r2SCAN gives Sc on Ga's site next to interstitial N in wurtzite GaN in P63mc (net spin 1 μB at charge +2 and 2 μB at charge +1) (remark: one charge would lose its carrier to a band; such energies were too low in their lab check) a vertical emission energy for radiative electron capture at charge state +2 of 0.94 eV and a vertical optical transition energy for hole ionization at q = +2 of 1.42 eV. HISS predicts that Sr on Hf's site next to interstitial Li in monoclinic HfO2 in P21/c (net spin 1 μB at charge +2 and 0 μB at charge +1) (remark: such values missed their lab check) has a vertical emission energy for radiative electron capture at charge state +2 of 4.22 eV. HSE06 gives phosphorus on the oxygen site (P<sub>O</sub>) in zinc oxide (net spin moment: 1 μB for charge 0, 0 μB for charge -1) (remark: such energies were too low in their lab check) a vertical emission energy for radiative electron capture at charge state 0 of 0.12 eV, a vertical optical ionization energy, electron to the conduction band, initial charge state -1 of 1.37 eV, a vertical optical emission energy, defect to valence band, charge -1 before capture of 1.17 eV and a vertical optical transition energy for hole ionization at q = 0 of 2.43 eV. HISS gives silver on the titanium site (Ag<sub>Ti</sub>) in tetragonal STO in I4/mcm (net spin moment: 0 μB for charge +1, 1 μB for charge 0) (remark: the same atoms are lower as another defect; one charge is never the lowest (negative U); depends on the cell's size; may include a distortion of the host itself; such values missed their lab check) a vertical emission energy for radiative electron capture at charge state +1 of 1.57 eV, a vertical optical ionization energy, electron to the conduction band, initial charge state 0 of 3.99 eV, a vertical optical emission energy, defect to valence band, charge 0 before capture of 0.07 eV and a vertical optical transition energy for hole ionization at q = +1 of 2.48 eV.